DFT results

With r2SCAN+D3(BJ)-ATM, we obtain for a neutral Pd antisite on the Zn site in Sr2PdZn (space group R3m) (relative to the pure elements, supercell of 28 atoms) an energy of formation of -0.34 eV.

With MACE-MPA-0 (machine-learned potential), we obtain for a neutral In-site vacancy (site 3 of 5) in In2PAs (space group Pmm2) (relative to the pure elements, supercell of 32 atoms) an energy of formation of 2.50 eV.

With r2SCAN+D4, we obtain for a neutral Ga antisite on the In site in InGaTe3 (space group P1) (relative to the pure elements, supercell of 30 atoms) an energy of formation of 0.14 eV.

With PET-MAD-S 1.6 (machine-learned potential), we obtain for a neutral Nb-site vacancy in NbV2 (space group Fd-3m) (24-site supercell, μ_Nb at the Nb-rich limit) an energy of formation of 4.98 eV.

With r2SCAN+D3(BJ), we obtain for a neutral Sn-site vacancy (site 1 of 3) in TiSn3NbS10 (space group P3m1) (relative to the pure elements, supercell of 45 atoms) an energy of formation of 6.64 eV.

Calculations on a neutral native Sb interstitial in K2Pb2AsSb (space group P3m1) (relative to the pure elements, supercell of 24 atoms) with BEEF-vdW (remark: doubtful: it includes the strain energy of another functional's geometry) yield an energy of formation of 1.97 eV.

With DFT-PBEsol, we obtain for a neutral Au-on-Al antisite in HfAuAl (space group F-43m) (48-atom cell, from the pure elements) (remark: doubtful) an energy of formation of 1.23 eV.

With SevenNet-0 (machine-learned potential), we obtain for a neutral P antisite on the As site (site 1 of 2) in In6P3As2Sb (space group P1) (relative to the pure elements, supercell of 36 atoms) an energy of formation of 0.07 eV.

With DFT-PBEsol, we obtain for a neutral Al-site vacancy (4-fold site) in Ti2CoAl2 (space group I4mm) (relative to the pure elements, supercell of 25 atoms) an energy of formation of 3.30 eV.

With DFT-r2SCAN, we obtain for a neutral Se-site vacancy in SrLaTeSe (space group R3m) (relative to the pure elements, supercell of 28 atoms) an energy of formation of 5.09 eV.

Calculations on a neutral N vacancy in Ta2CN (space group P-6m2) (36-atom cell, from the pure elements) with DFT-r2SCAN yield an energy of formation of 3.68 eV.

Calculations on a neutral Cl-site vacancy in CoTcCl6 (space group P-31m) (relative to the pure elements, supercell of 24 atoms) with r2SCAN+rVV10 yield an energy of formation of 3.13 eV.

With PET-MAD-S 1.6 (machine-learned potential), we obtain for a neutral Ga antisite on the Al site (next to 1 As and 5 P) in GaAl6P3As4 (space group P-1) (relative to the pure elements, supercell of 28 atoms) an energy of formation of 0.64 eV.

Calculations on a neutral K-site vacancy (site 1 of 2) in KTcCl3 (space group Cc) (relative to the pure elements, supercell of 40 atoms) with DFT-HSE06 (remark: doubtful: it includes the strain energy of another functional's geometry) yield an energy of formation of 3.48 eV.

With DFT-HSE06, we obtain for a neutral Hf-site vacancy (next to 3 Se and 3 Te) in a sheet of HfSeTe (relative to the pure elements, supercell of 27 atoms) (remark: doubtful: it includes the strain energy of another functional's geometry) an energy of formation of 5.85 eV.

With PET-OMat-S+D3(BJ) (machine-learned potential), we obtain for a neutral Sb vacancy (site 2 of 3) in InAl3PSb3 (space group Pmm2) (32-atom cell, from the pure elements) (remark: doubtful: the cell, or its vacuum, may be too small for this result) an energy of formation of 1.99 eV.

With TM, we obtain for a neutral native Ga interstitial in La2Cu4Zn3Ga (space group P-4m2) (relative to the pure elements, supercell of 30 atoms) (remark: doubtful: it includes the strain energy of another functional's geometry) an energy of formation of 0.18 eV.

With DFT-HSE06, we obtain for a neutral Nb-site vacancy in Sr3HfNb2O9 (space group P4/mmm) (relative to the pure elements, supercell of 30 atoms) (remark: doubtful: it includes the strain energy of another functional's geometry) an energy of formation of 5.87 eV.

With HSE06+D3(BJ), we obtain for a neutral native In interstitial in In4Se3S (space group Pm) (relative to the pure elements, supercell of 32 atoms) (remark: doubtful: it includes the strain energy of another functional's geometry) an energy of formation of 1.90 eV.

With DFT-PBEsol, we obtain for a neutral Ca-on-Pb antisite in CaPtPb2O6 (space group Cmmm) (30-atom cell, from the pure elements) an energy of formation of -3.44 eV.

Calculations on a neutral native Hf interstitial in La2HfRh4Ge3 (space group P-4m2) (relative to the pure elements, supercell of 30 atoms) with PET-MAD-S 1.6 (machine-learned potential) yield an energy of formation of 3.10 eV.

With PET-OMat-S (machine-learned potential), we obtain for a neutral S vacancy (site 8 of 8) in VMo2NbS8 (space group Cm) (24-atom cell, from the pure elements) (remark: doubtful: it includes the strain energy of another functional's geometry) an energy of formation of 2.27 eV.

Calculations on a neutral W vacancy in HfWCr4 (space group F-43m) (24-atom cell, from the pure elements) with DFT-PBEsol yield an energy of formation of 4.44 eV.

With DFT-HSE06, we obtain for a neutral Al-site vacancy in Ca2PtAl3 (space group P6_3/mmc) (relative to the pure elements, supercell of 36 atoms) (remark: doubtful: it includes the strain energy of another functional's geometry) an energy of formation of 1.80 eV.